{"formula": "Li3Ba2TaN4(100)", "sg": "C2/c", "xc": "r²SCAN", "E_surf [J/m2]": 0.86}
{"formula": "Ag2CdSiTe2S2", "sg": "C2", "xc": "HSE06", "calculated band gap [eV]": 1.64}